Calculated properties

* otherwise hydrogen-covered 4H-SiC(000-1), reaction SiH2(g) → SiH2* (addition to dangling bonds; the Si atom bridges the two sites) at two neighbouring top atoms (bare C and bare C), surface supercell of 0.98 nm²: r2SCAN+rVV10 (remark: not checked against measurements; a structure isn't fully relaxed) reaction energy with the separated reactants as the zero of energy, to the product -5.15 eV
* the reaction CHC* → CH* + C* on Rh(111) precovered with 4.0 I per nm², 1.01 nm² cell: rev-vdW-DF2 (remark: not checked against measurements) surface reaction energy ΔE, each adsorbate in its own cell -0.40 eV
* H-transfer step from adsorbed CH3C(O)O to the Ir(111) surface, CH3C(O)O* → CH2C(O)O* + H*: optB88-vdW//rev-vdW-DF2 (remark: not checked against measurements) surface reaction energy ΔE, each adsorbate in its own cell 0.49 eV
* porous OSG low-k dielectric (SiCOH) with Si:CH3 = 3:2 (represented by Si27C18O45H54), reaction Si-CH3 + HF → Si-F + CH4 of one molecule with one Si-CH3 bond, at one 1.84 Å bond picked for a low transition state, with the attacked Si bonded to O at 1.62, O at 1.62, O at 1.63 and C at 1.84 Å, and the leaving C to H at 1.09, H at 1.09, H at 1.10 and Si at 1.84 Å at angles of 110°, 111° and 111° to the bond: rev-vdW-DF2 on r2SCAN+rVV10 geometries (remark: the same calculation in r2SCAN+rVV10 missed its lab check on reaction energies; the glass is a bond-switching model) energy of reaction (referenced to the free gas and pristine glass, with the byproduct desorbed to the gas phase, negative when favorable) -1.48 eV
* Si2N2O in the amorphous state, reaction Si-N + HF → Si-F + H-N of one molecule with one Si-N bond, one bond picked for low TS energy, r = 1.73 Å, attacked Si coordination: 3 O + 1 N, leaving N coordination: 3 Si (116°, 123° to the bond): rev-vdW-DF2 on r2SCAN+rVV10 geometries (remark: the same calculation in r2SCAN+rVV10 missed its lab check on reaction energies; a learned potential made the glass; the attacked bond doesn't fully break) ΔE_rxn (vs. free molecule + empty glass, negative = favourable) -0.39 eV
* a-Al2O3 slab with 7.2 surface OH per nm², reaction OH* + OctPO3H2 → C8H18O3P* + H2O (OctPO3H2 = octylphosphonic acid), supercell area of 2.22 nm²: ωB97M-V//r2SCAN+rVV10 (remark: not checked against measurements; one patch of a glass that a learned potential made; other bonds change too; the path is probably at a poor site; the slab has a lower form) ΔE, separated reactants → adsorbed products -1.71 eV, E(separated products) − E(separated reactants) -1.27 eV, byproduct desorption energy, E_des 0.44 eV
* decomposition of surface-bound cyclo[CH(SiCl3)CHCHCHCH] to surface cyclopentadienyl and surface SiCl3 on Mo3Si(110) terminated by Si: optB88-vdW//rev-vdW-DF2 (remark: not checked against measurements) surface reaction energy ΔE, each adsorbate in its own cell -1.12 eV
* the reaction Al(N(CH3)2)2(EtCp)* → Al(N(CH3)2)(EtCp)* + N(CH3)2* on Al/Co-terminated CoAl(110): optB88-vdW//rev-vdW-DF2 (remark: this method puts whole depositions too far uphill) surface reaction energy ΔE, each adsorbate in its own cell 0.08 eV